DFT results

* Bi₂Se₃ (space group #167): HSE06 lattice constant a 7.472 Å, lattice constant c 19.53 Å, density 6.908 g/cm³, mean distance to the nearest neighbour 2.883 Å, shortest distance between two atoms 2.883 Å; vs experimental value: Bi2Se3 (R-3m): density 7.7 g/cm³ (293 K)
* SrHF (space group #129), Br_F, sublattice concentration 1/8: r2SCAN lattice constant a 4.239 Å, lattice constant c 5.976 Å, mean distance from the doped site to its 4 nearest neighbours 2.803 Å, change in volume per atom 8.639 %